Crystal  Symmetry  System  Method  Remark  Eigenvalue of A(³¹P) closest to zero [MHz]  Median-magnitude eigenvalue of A(³¹P) [MHz]  Strongest principal phosphorus-31 hyperfine coupling [MHz]
zircon-type hafnium silicate  -  (Y_Hf–P_Si) defect complex, charge +1, spin 1/2, about Cs symmetry, nucleus: P with 4 O at 1.53 to 1.54 Å, part of the defect, 5.28 Å from the atom with the most spin  HSE06  the isotropic part lacks core polarization  -0.17  -0.18  0.30
zincblende indium phosphide  -  As_In defect, charge +1, spin 1/2, about Td symmetry, nucleus: P with 4 In at 2.56 to 2.57 Å, 4.23 Å from the atom with the most spin, mean of 12 alike  HSE06  the isotropic part lacks core polarization  17.0  17.3  27.3
zincblende gallium phosphide  F-43m  Hf_Ga defect, charge -1, spin 1, about C3v symmetry, nucleus: P with 3 Ga at 2.34 Å and 1 Hf at 2.48 Å, 2.48 Å from the atom with the most spin, mean of 3 alike  HSE06  the isotropic part lacks core polarization  -48.0  -48.9  -50.4
zircon-type ZrSiO4  -  (P_Si–N_O) defect complex, charge -1, spin 1/2, about C1 symmetry, nucleus: P with 3 O at 1.55 to 1.57 Å and 1 N at 1.56 Å, part of the defect, 3.68 Å from the atom with the most spin  HSE06  this charge is never the stable one; the isotropic part lacks core polarization  -0.02  -1.48  4.66